Simulation summary

When Ta substituting for Hf in Cu2HfP2 (space group P-3m1) (1 in 6) is calculated with HSE06, the substitutional energy is 2.23 eV.
We ran PBEsol on PdCu2Si (space group Fmmm) and found that its V/N is 12.4 Å³ per atom.
When Bi2MnMgS4Cl2 (space group C2/m) is calculated with r2SCAN (remark: not the ground state), the net spin moment is 0.50 μB per atom.
We ran r2SCAN+SOC on the (11-20) face of TaZr2C2N (space group P3m1) (6.5 Å thick film) and found that its surface formation energy is 3.08 J m⁻².
When Zn2Mg6SeS5Te2 (space group Fmm2) is calculated with PBEsol+D3(BJ) (remark: doubtful: it includes the strain energy of another functional's geometry), the ΔH_mix relative to Mg3ZnSe3Te (Pmm2) and Mg3ZnS3Te (Pmm2) is 3.830 meV/atom.
When the point defect Ge_C in β-CdC2O4 (1-in-8 replacement) is calculated with WC (remark: doubtful: it includes the strain energy of another functional's geometry), the substitutional energy is 1.08 eV.
When MoVZrGe2 (space group Pmc21) is calculated with LAK (remark: doubtful: it includes the strain energy of another functional's geometry), the ΔH_f is -0.35 eV atom⁻¹.
We ran LDA on the point defect Se_Te (next to 2 Bi, 3 K and 1 Sc) in BiScK2Te4 (space group P2/m) (1-in-16 replacement) (remark: doubtful: it includes the strain energy of another functional's geometry) and found that its substitutional energy is -0.42 eV.
We ran LDA+U on the (1 0 0) face of TiZrO4 (space group P-421m) (4.7 Å thick film) and found that its ionization potential is 7.82 eV.
When the point defect Nb_W (next to 12 V and 2 W) in W3V13 (space group Amm2) (1-in-6 replacement) is calculated with HSE06 (remark: doubtful: it includes the strain energy of another functional's geometry), the substitutional energy is 0.49 eV.
When Sn3GeRuP4 (space group P1) is calculated with PBEsol0, the calculated energy band gap is 2.13 eV.
We ran r2SCAN+D4 on the (0 1 0) face of BiLaO2Se (space group P21/m) (8.1 Å thick film) and found that its EA is 1.64 eV.
We ran r2SCAN on the (10-11) face of Co6Nb2Ta5 (space group R-3m) (4.2 Å thick film) and found that its D(E) averaged from about 0.2 eV below to about 0.2 eV above E_F is 0.956 states/eV per atom, its near-E_F spin polarization is -11.83 % and its highest spin moment of any atom is 1.338 μB.
When the (100) surface of CaPdBN (space group P4/nmm) (16.8 Å film) is calculated with SCAN+rVV10 (remark: doubtful: it includes the strain energy of another functional's geometry), the surface formation energy is 1.55 J m⁻².
We ran r2SCAN+rVV10 on the point defect Al_Ge in a sheet of GeSe (dopant: Al, 6.25%) and found that its total magnetization of the cell is 1 μB and its highest spin moment of any atom is 0.254 μB.
When the (001) surface of Au2Ag3 (space group C2/m) (13.6 Å film) is calculated with PBEsol, the D(E) averaged from about 0.2 eV below to about 0.2 eV above E_F is 0.271 states/eV per atom.